compound & space group & method & result \\
\hline
Cu$_{5}$RhBr$_{12}$ & C2/m, #12 & r2SCAN+U+rVV10 & atomic volume 24 A^3/atom \\
CsAcMgS$_{3}$ & P2$_{1}$/m, #11 & r2SCAN+rVV10 & mean net atomic charge of Cs from Bader analysis 0.82 e; mean net atomic charge of Mg from Bader analysis 1.66 e; mean net atomic charge of Ac from Bader analysis 2.07 e; mean net atomic charge of S from Bader analysis -1.52 e \\
AgB$_{2}$O$_{4}$ & I-42d, #122 & r²SCAN & convex hull distance ΔE$_{hull}$ 0.0 meV per atom; cohesive energy of the solid 5.71 eV/atom; crystal density 4.66 g/cm^3 \\
TiMo2GaC2 & P63/mmc & r²SCAN & lightness in the CIE L*a*b* color space 75; a* coordinate in CIELAB color space 3; yellowness (b*) -2; C* 3 \\
V$_{12}$GaAs$_{3}$ & Pmmm, #47 & r²SCAN & lightness in the CIE L*a*b* color space 82; a* coordinate in CIELAB color space 1; yellowness (b*) 1; C* 1 \\
CsNiH3 & P63/mmc & r2SCAN shifted to the HSE06 gap & n(0) 2.11; electronic dielectric constant 4.44; refractive index n (λ = 589 nm) 2.34; birefringence in the long-wavelength limit 0.712; birefringence (λ = 589 nm) 1.104; energy at which direct absorption first reaches 1 per micrometre 3.04 eV \\
Au5Sn & P-1 & r²SCAN & unscreened Drude plasma energy 7.18 eV; smallest principal Drude plasma energy ħω_p 6.45 eV; −ε$_{1}$/ε$_{2}$ at 633 nm 1.4; total solar absorptance of an opaque surface 24 %; visible light transmittance of a 10 nm film 32 %; spectral extent of optical hyperbolicity 0.00 eV \\
La4P2TeS & P2/m & r2SCAN+rVV10 & ρλ along the worst axis 27.6 ×10⁻¹⁶ Ω m² \\
RaSrF4 & I41/amd & r²SCAN & electron effective mass m* 0.48 m_e \\
K$_{3}$NiNp$_{2}$O$_{9}$ & P-3m1, #164 & r2SCAN+U & atomic volume 14 A^3/atom \\
Ba$_{2}$Ag$_{3}$ZnAl$_{4}$ & P-4m2, #115 & r²SCAN & electron occupation of the 5p subshell per barium atom 6.0; Ba 5p-band center vs. E$_{F}$ (occupied states) -13.37 eV; electron occupation of the 4d subshell per silver atom 9.8; Ag 4d-band center vs. E$_{F}$ (occupied states) -5.31 eV; electron occupation of the 3d subshell per zinc atom 10; Zn 3d-band center vs. E$_{F}$ (occupied states) -7.33 eV \\
ZnInON & Pmc2$_{1}$, #26 & r²SCAN & electron occupation of the 2p subshell per oxygen atom 5.1; occupied O 2p band centre relative to the VBM -3.70 eV; electron occupation of the 2p subshell per nitrogen atom 4.5; occupied N 2p band centre relative to the VBM -2.19 eV \\
KFeIrO$_{6}$ & C2, #5 & r2SCAN+U & density of states effective mass for electrons 11 m_e; N$_{c}$ at room temperature 9.7e+20 per cm³; energy separation to the next conduction band of the same spin 0.01 eV; hole eff. mass 7.3 m_e; hole density-of-states effective mass 7.2 m_e; VB effective density of states at room temperature 4.9e+20 per cm³ \\
C$_{6}$H$_{5}$O$_{3}$N & P2$_{1}$/m, #11 & r2SCAN+rVV10 & density of states effective mass for electrons 3.1 m_e; N$_{c}$ at room temperature 1.4e+20 per cm³; gap to the next-higher conduction band 0.34 eV; hole eff. mass 3.1 m_e; hole density-of-states effective mass 2.9 m_e; VB effective density of states at room temperature 1.2e+20 per cm³ \\
TaCoNiZn & F-43m, #216 & r²SCAN & calculated band gap with SOC 0.00 eV \\
Sr3Ca2Bi3 & P63/mcm & r2SCAN+rVV10 & atomic volume 35 A^3/atom \\